Calculated properties

When NiAgBr4 (P2/m) is calculated with HSE06 hybrid DFT, the theoretical band gap in one spin channel is 4.78 eV. We ran r2SCAN meta-GGA on PuK2Rb3O6 (C2/m) and found that its atomic volume is 19.0 Å3/atom. When TlCs3O3 (C2/m) is calculated with r2SCAN+rVV10 shifted to the HSE06 gap, the refractive index at 589 nm for light polarized at 38° to a is 1.92, the refractive index at 589 nm for light polarized along b is 2.03 and the refractive index at 589 nm at 50° to the c axis is 2.04. We ran HSE06 hybrid DFT on α-trimagnesium diarsenide and found that its theoretical VBM–CBM gap is 2.05 eV. In the lab, it shows a band gap of 2.6 eV (cubic). We ran r2SCAN meta-GGA on Al3Cu2Ba (Cmcm) and found that its plasma frequency is 2.98 eV, its √⟨v_F²⟩ is 5.62 ×10⁵ m/s, its electrical resistivity times electron MFP is 32.4 ×10⁻¹⁶ Ω m², its minimum plasma energy ħω_p is 1.89 eV, its largest principal plasma frequency is 3.56 eV and its ρ × λ (best axis) is 23.6 ×10⁻¹⁶ Ω m². When Sn4Cu4Ce3 (Immm) is calculated with r2SCAN meta-GGA, the Vzz at the Cu nucleus is -1.63 ×10²¹ V/m², the EFG asymmetry parameter η at the Cu site is 0.79, the magnitude of e²qQ/h at the Cu site is 8.66 MHz and the highest pure quadrupole resonance frequency of copper is 4.75 MHz. When Ba2Ag4Ga3Sn (P-4m2) is calculated with r2SCAN meta-GGA, the maximum ρλ over the transport axes is 69.0 ×10⁻¹⁶ Ω m². We ran r2SCAN meta-GGA on Al3RuLa (P63/mmc) and found that its maximum ρλ over the transport axes is 80.1 ×10⁻¹⁶ Ω m².